DFT results

NaAlSnTe4 [I-4] / LDA / mean atomic volume: 34.3 Å^3/atom
tetragonal In₄GeS₃ [I4/mmm] / r2SCAN+SOC / mean atomic volume: 22.1 Å^3/atom
monoclinic AlGa₃SnAs₂Se [Cm] / HSE06 / average nearest-neighbor distance around Ga (CN = 4): 2.537 Å / average nearest-neighbor distance around Al (CN = 4): 2.519 Å
stannite Cu2CdSiTe4 [I-42m], -1% uniaxial strain along [100] / r2SCAN (remark: without LO-TO splitting) / highest Γ-point phonon frequency: 352 cm^-1
orthorhombic BaSrZn₄ [Imm2] / HISS / DOS within ~0.2 eV of EF: 0.469 states/eV per atom
tetragonal Sc₂ZnAl [P4/mmm] / HSEsol / bulk modulus: 85 GPa
tetragonal LaRhAl₅ [P4/mmm] / LDA / formation energy per atom: -0.58 eV/atom
monoclinic LuWO₄ [P2/c], P = 15 GPa / AM05 / DOS within ~0.4 eV of EF: 0.457 states/eV per atom
rhombohedral RaSrBr₄ [R3̄m] / LDA / directional harmonic mean hole mass ⟨1/mh*⟩⁻¹: 1.037 m₀
rhombohedral HgGa₄Sb₄Te [R3m], uniaxial strain ε = -2% along [112̄0] / HSE06 / calculated band gap Eg: 0.45 eV
orthorhombic Fr₂Rb₆Te₃Se [Fmm2] / HSE06 / directional harmonic mean hole mass ⟨1/mh*⟩⁻¹: 1.827 m₀ / energy relative to the composition-weighted average of FrRb₃Te₂ and FrRb₃Se₂ in their P4̄m2 forms: 4.473 meV/atom
rhombohedral Mg₅SSeTe₃ [R3m] / PBEsol / electron effective mass m*: 0.20 m₀
rhombohedral CaBiSbTiO₆ [R3] / r2SCAN+D3(BJ)-ATM / mean atomic volume: 14.2 Å^3/atom
tetragonal CuZr₂Sb₃ [P4̄m2] / r2SCAN / DOS within ~0.2 eV of EF: 0.489 states/eV per atom
monoclinic K₂Cd₂OSe₂ [C2/m] / PBEsol / electron effective mass m*: 0.19 m₀
tetragonal Co₂GaAl [P4/mmm] / PBEsol / DOS within ~0.2 eV of EF: 0.587 states/eV per atom / avg. Fermi velocity vF: 2.490 10⁵ m/s / G_VRH: 97.42 GPa / E_Hill: 251.2 GPa / stiffness matrix element C11: 271.5 GPa / stiffness matrix element C12: 164.5 GPa